Computed values

We ran r2SCAN meta-GGA on orthorhombic HfSn3O8 [Cmmm, no. 65] (at a pressure of 1.5 GPa) and found that its volume per atom is 10.8 A^3/atom.